Computed values

Compound, Symmetry, Case, Functional, Remark, Result, lab value
NbSSe, P-6m2, -, GFN1-xTB (tight binding), -, DOS within ~0.4 eV of E_F 1.046 states/eV per atom, -
TaGe2, P6222, "(0001) surface, 9.0 Å film", DFT (PBE), -, calculated E_g 0.00 eV, "bulk TaGe2 (C40, P6222): band gap = 0 eV (a metal, no gap)"
GeSi5N8, Pm, -, DFT (PBE), -, average distance between Si and its 4 nearest neighbours 1.753 angstrom, -
pretulite (ScPO4), -, -, DFT (PBEsol), -, E_f -2.96 eV per atom, -
Ba3SrS4, Pm-3m, "La_Sr defect, 1 of 4 replaced", PET-MAD-S 1.6 (machine-learned potential), -, ΔE_sub 0.06 eV, -
Mg2CdZn3Se6, P3m1, "neutral V_Zn defect (site 1 of 3), 36-atom supercell", DFT (PBEsol), "doubtful: the moment doesn't fit the electron count, so bands are partly filled on this k-mesh", net spin magnetisation per cell 0.849 μ_B; largest atomic spin magnetic moment 0.099 μ_B, -
BiSbI6, R3, "sheet, 3 layers", HSE06@PBE, -, calculated E_g 2.78 eV, -
ReBiO4, Cmcm, "neutral C_i defect, 24-atom supercell", DFT-LDA, -, greatest distance moved by any host atom 1.343 angstrom, -
Ga4AlP5, I-4m2, "(100) facet, thickness t = 7.8 Å", DFT (PBE), -, surface energy σ 0.77 J/m2, -
MoSSe, Imm2, "2D form, 1 layer thick", PBE+D3(BJ), -, E_vac − E_VBM 5.53 eV, -
MgZnO2, R-3m, "neutral V_O defect, -3% biaxial strain in the (0001) plane (cubic {111}), 28-atom supercell, referenced to the pure elements", DFT (PBEsol), -, formation enthalpy 5.11 eV, -
GaAlGeO5, Pc, -, DFT (PBE), -, E_f -2.11 eV per atom, -
RuTe2, -, "(010) film, about 13 Å thick, with Se for the outermost Te", rev-vdW-DF2, -, electron affinity 4.91 eV, -
TiCuAl2, Imm2, -, PET-OMat-S (machine-learned potential), -, cell volume per atom 15.1 Å3/atom, -
Cd4STe2Se, Pmm2, -, PBE0, doubtful: it includes the strain energy of another functional's geometry, mixing enthalpy with respect to Pmm2 Cd4SSe3 and Pmm2 Cd4STe3 11.72 meV per atom, -
Ru3Rh, Pmmn, "(010) surface, 6.5 Å film", DFT (PBE), -, DOS within ~0.2 eV of E_F 1.408 states/eV per atom, -
InSe, R3m, "2D form, 1 layer thick", PBE+D3(BJ), -, E_vac − E_VBM 6.00 eV, -
InAs, -, "neutral In_As defect, As-rich environment, 32 atoms per supercell", SevenNet-0 (machine-learned potential), -, formation enthalpy 1.63 eV, -
Ba4Si5Ge3, C2, -, PET-OMat-S (machine-learned potential), -, E_f -0.38 eV per atom, -
marcasite FeTe2, Pnnm, "(010) facet, thickness t = 6.2 Å", PET-OMat-S (machine-learned potential), -, surface energy σ 0.63 J/m2, -
NbMoB4, P6/mmm, "(11-20) facet, thickness t = 6.2 Å", DFT (PBE), doubtful: it includes the strain energy of another functional's geometry, surface energy σ 2.25 J/m2, -
PbTe, P6_3/mmc, "(010) facet, thickness t = 15.5 Å", revTPSS, doubtful: it includes the strain energy of another functional's geometry, surface energy σ 0.28 J/m2, -
SbTe2, P-3m1, -, DFT (PBEsol), -, DOS within ~0.4 eV of E_F 0.577 states/eV per atom, -
TaNbP2, C2, -, LAK, -, calculated E_g 0.00 eV, -
4H-SnS2, -, -, HSEsol, -, calculated minimum direct energy gap 2.171 eV, "SnS2 (CdI2 type, P-3m1): smallest direct gap = 2.88 eV (single crystal, forbidden direct transitions, optical absorption)"
rock salt CaSe, Fm-3m, "(110) facet, thickness t = 8.4 Å", DFT-LDA, -, E_vac − E_VBM 4.67 eV, -
rock salt YN, Fm-3m, "(110) facet, thickness t = 8.7 Å", SCAN, -, calculated E_g 0.20 eV, bulk YN (Fm-3m): band gap = 1.5 eV
PdNi, P-6m2, "(11-20) facet, thickness t = 6.6 Å", EAM (force field), -, surface energy σ 1.74 J/m2, -
GeS2, P4_2/nmc, "neutral V_Ge defect, S-rich environment, 24 atoms per supercell", PBE+D3(BJ), -, formation enthalpy 1.71 eV, -
AgPt3Au2, C2, -, r2SCAN meta-GGA, -, lattice parameter a 4.923 angstrom; length of lattice vector b 8.565 angstrom; unit cell dimension c 4.859 angstrom; angle β between the conventional lattice vectors a and c 107.6 deg, -
Mg3ZnO4, I4/mmm, "(100) facet, thickness t = 8.5 Å", HSE06@PBE, -, electron affinity 2.24 eV, -
MgCdHgTe3, Imm2, "neutral Hg vacancy, 30-atom cell, from the pure elements", r2SCAN meta-GGA, -, formation enthalpy 2.27 eV, -